r²SCAN predicts that NiAuBi3 (space group C2/m) has a reflectance at 450 nm of 60 %, a reflectance at 550 nm of 62 %, a reflectance at 633 nm of 62 % and a reflectance at 650 nm of 63 %.
r²SCAN gives In4AuNiSr2 (space group Amm2) a reflectance at 450 nm of 56 %, a reflectance at 550 nm of 57 %, a reflectance at 633 nm of 53 % and a reflectance at 650 nm of 52 %.